Simulation summary

C2HgN2Te2 [P2_1/c, #14] / HSE06+D3 (remark: without LO-TO splitting) / maximum zone-center phonon frequency (no LO-TO splitting) 2274 cm⁻¹
cuprite (red copper oxide) / PET-OMat-S+D3(BJ) (machine-learned potential) (remark: without LO-TO splitting) / maximum zone-center phonon frequency (no LO-TO splitting) 660 cm⁻¹ [experiment: highest zone-centre phonon = 79 meV (Γ4- (Γ15-) mode)]
NbPt2 [Immm, #71], (001) in-plane biaxial strain of -0.8% / GGA-PBEsol (remark: without LO-TO splitting) / maximum zone-center phonon frequency (no LO-TO splitting) 207 cm⁻¹
GeSi5C5Sn [P3m1, #156], pressurized to 20 GPa / PET-MAD-S 1.6 (machine-learned potential) (remark: without LO-TO splitting) / maximum zone-center phonon frequency (no LO-TO splitting) 1001 cm⁻¹